[MACE-MPA-0 (machine-learned potential)] CuAu6Al (space group #123): shear modulus (Hill average) = 20.48 GPa, Young's modulus (Hill average) = 58.33 GPa, elastic constant C11 = 148.3 GPa, elastic constant C12 = 116.1 GPa, elastic constant C13 = 118.5 GPa, elastic constant C33 = 148.8 GPa
[PET-OMat-S (machine-learned potential)] La12CoAuIn4 (space group #189): shear modulus (Hill average) = 14.16 GPa, Young's modulus (Hill average) = 37.62 GPa, elastic constant C11 = 57.80 GPa, elastic constant C12 = 25.91 GPa, elastic constant C13 = 30.14 GPa, elastic constant C33 = 43.31 GPa
[PET-MAD-S 1.6 (machine-learned potential)] Sn2GeSi (space group #160): shear modulus (Hill average) = 25.68 GPa, Young's modulus (Hill average) = 66.26 GPa, elastic constant C11 = 88.84 GPa, elastic constant C12 = 35.02 GPa, elastic constant C13 = 31.46 GPa, elastic constant C33 = 100.7 GPa
[MACE-MPA-0 (machine-learned potential)] Ta5Au7 (space group #12): shear modulus (Hill average) = 53.60 GPa, Young's modulus (Hill average) = 147.3 GPa, Poisson's ratio (Hill average) = 0.374, longitudinal speed of sound in a polycrystal = 3.834 km/s, transverse speed of sound in a polycrystal = 1.719 km/s, elastic Debye temperature = 222.7 K
[PET-OMat-S (machine-learned potential)] MnPd3Ni4 (space group #139): shear modulus (Hill average) = 71.74 GPa, Young's modulus (Hill average) = 187.0 GPa, elastic constant C11 = 225.9 GPa, elastic constant C12 = 130.1 GPa, elastic constant C13 = 130.5 GPa, elastic constant C33 = 196.2 GPa
[MEAM (force field)] Mg (space group I4/mmm) (remark: doubtful: it relaxed to a cell whose proportions differ from the given one's by over 8%): shear modulus (Hill average) = 18.68 GPa, Young's modulus (Hill average) = 48.07 GPa, elastic constant C11 = 46.79 GPa, elastic constant C12 = 32.86 GPa, elastic constant C44 = 35.25 GPa, Poisson's ratio (Hill average) = 0.286 [experiment: Mg (P63/mmc): Poisson's ratio 0.281 (polycrystal, 298 K, as-extruded, textured, shear polarised along transverse direction, ultrasonic pulse); Mg (hcp, P63/mmc): Young's modulus 45 GPa (298 K); Mg (hexagonal, P63/mmc): shear modulus 17.7 GPa]
[PET-OMat-S (machine-learned potential)] MnFe3Pt (space group #107): shear modulus (Hill average) = 56.28 GPa, Young's modulus (Hill average) = 146.9 GPa, elastic constant C11 = 161.3 GPa, elastic constant C12 = 91.73 GPa, elastic constant C13 = 115.4 GPa, elastic constant C33 = 168.1 GPa
[PET-OMat-S (machine-learned potential)] Mn2Pd2Ni3 (space group #12): shear modulus (Hill average) = 55.71 GPa, Young's modulus (Hill average) = 148.1 GPa, Poisson's ratio (Hill average) = 0.329, longitudinal speed of sound in a polycrystal = 4.902 km/s, transverse speed of sound in a polycrystal = 2.476 km/s, elastic Debye temperature = 351.3 K
[MACE-MPA-0 (machine-learned potential)] Fe3Ir8 (space group C2/m): shear modulus (Hill average) = 174.9 GPa, Young's modulus (Hill average) = 442.8 GPa, Poisson's ratio (Hill average) = 0.266, longitudinal speed of sound in a polycrystal = 5.436 km/s, transverse speed of sound in a polycrystal = 3.071 km/s, elastic Debye temperature = 423.1 K
[MACE-MPA-0 (machine-learned potential)] LaSnO (space group P4/nmm): shear modulus (Hill average) = 19.47 GPa, Young's modulus (Hill average) = 53.04 GPa, elastic constant C11 = 109.2 GPa, elastic constant C12 = 43.96 GPa, elastic constant C13 = 42.89 GPa, elastic constant C33 = 100.6 GPa
[SevenNet-0 (machine-learned potential)] Sr2LuRuO6 (space group P4/mmm) (remark: not the ground state): shear modulus (Hill average) = 48.66 GPa, Young's modulus (Hill average) = 129.6 GPa, elastic constant C11 = 233.4 GPa, elastic constant C12 = 70.74 GPa, elastic constant C13 = 71.22 GPa, elastic constant C33 = 267.0 GPa
[PET-OMat-S (machine-learned potential)] Sr2Rh2GeSi (space group #99): shear modulus (Hill average) = 37.12 GPa, Young's modulus (Hill average) = 90.64 GPa, elastic constant C11 = 120.2 GPa, elastic constant C12 = 37.20 GPa, elastic constant C13 = 31.97 GPa, elastic constant C33 = 66.11 GPa
[PET-MAD-S 1.6 (machine-learned potential)] Pd2CuSn (space group #51): shear modulus (Hill average) = 36.83 GPa, Young's modulus (Hill average) = 100.7 GPa, Poisson's ratio (Hill average) = 0.367, longitudinal speed of sound in a polycrystal = 4.070 km/s, transverse speed of sound in a polycrystal = 1.865 km/s, elastic Debye temperature = 251.0 K
[rVV10] C12H10Cl2ZnN2O4 (space group #2): shear modulus (Hill average) = 8.15 GPa, Young's modulus (Hill average) = 21.75 GPa, Poisson's ratio (Hill average) = 0.334
[SevenNet-l3i5 (machine-learned potential)] Fe3CoPt4 (space group #123): shear modulus (Hill average) = 75.96 GPa, Young's modulus (Hill average) = 205.8 GPa, elastic constant C11 = 351.9 GPa, elastic constant C12 = 146.1 GPa, elastic constant C13 = 198.6 GPa, elastic constant C33 = 341.6 GPa
[PET-OMat-S (machine-learned potential)] CaVNO2 (space group #140): shear modulus (Hill average) = 108.8 GPa, Young's modulus (Hill average) = 271.1 GPa, elastic constant C11 = 282.3 GPa, elastic constant C12 = 89.86 GPa, elastic constant C13 = 123.3 GPa, elastic constant C33 = 393.9 GPa